First-principles data

Within PBEsol, Cl6 In2 Pb1 Zn1 (R3, rhombohedral) is found to have a cell volume per atom of 27.6 A^3/atom.